Computed values

ScIrSi (P-62m) | r²SCAN | real permittivity ε′ at 633 nm 4.5 | dielectric loss factor ε″ at 633 nm wavelength 17
SrRu<sub>2</sub>Ge<sub>2</sub>B (No. 123) | r²SCAN | real permittivity ε′ at 633 nm 3.3 | dielectric loss factor ε″ at 633 nm wavelength 14
EuFeOSe (No. 129) | r²SCAN | real permittivity ε′ at 633 nm 6.5 | dielectric loss factor ε″ at 633 nm wavelength 7.9
YbZn<sub>2</sub>As<sub>2</sub> (No. 164) | r²SCAN | real permittivity ε′ at 633 nm 12 | dielectric loss factor ε″ at 633 nm wavelength 4.4
SrPd<sub>2</sub>GaSb (No. 129) | r²SCAN | real permittivity ε′ at 633 nm -8.1 | dielectric loss factor ε″ at 633 nm wavelength 10
Ni<sub>5</sub>ZnSe (No. 123) | r²SCAN | real permittivity ε′ at 633 nm -13 | dielectric loss factor ε″ at 633 nm wavelength 21
Fe2MnGe (F-43m) | r²SCAN | real permittivity ε′ at 633 nm 0.61 | dielectric loss factor ε″ at 633 nm wavelength 18
Y<sub>5</sub>Bi (No. 65) | r²SCAN | real permittivity ε′ at 633 nm -1.4 | dielectric loss factor ε″ at 633 nm wavelength 14